Calculated properties

1. Cs4Fe2S5 (Cm): r2SCAN meta-GGA (remark: not the ground state) magnetic moment 0.7 μB per atom
2. RhCo3 (Cmmm, No. 65): GGA-PBEsol magnetic moment 1.4 μB per atom
3. Ca2FeSi2O7 (P-421m): r2SCAN meta-GGA magnetic moment 0.0 μB per atom
4. LiMg6MnO8 (P4/mmm), +2% biaxial strain in the (100) plane, other dimensions held: GGA-PBEsol magnetic moment 0.2 μB per atom
5. BiFeO3 (R3m): HSE06 hybrid DFT magnetic moment 0.0 μB per atom; vs measured: BiFeO3 (perovskite): saturation moment per atom 0.01 μB (in a saturating field, 5 K, weak ferromagnetism of canted antiferromagnet, epitaxial film, SQUID magnetometry)
6. NdCd (Pm-3m): GGA-PBE magnetic moment 2.0 μB per atom
7. Eu2HgIn (Fm-3m, No. 225): DFT-LDA magnetic moment 3.6 μB per atom
8. MnFeIn4O8 (F-43m), +2% biaxial strain in the (001) plane: AM05 (remark: not the ground state) magnetic moment 0.7 μB per atom
9. VTaAs2Br2, sheet, +1% biaxial strain in its plane: GGA-PBEsol magnetic moment 0.2 μB per atom
10. VNbO4 (P-421m), spins alternating (100) planes: GGA-PBE magnetic moment 0.0 μB per atom
11. VSi5C6 (P3m1, No. 156), FM state: GGA-PBE magnetic moment 0.0 μB per atom
12. AgCo7O8 (R-3m, No. 166): PW91 magnetic moment 0.0 μB per atom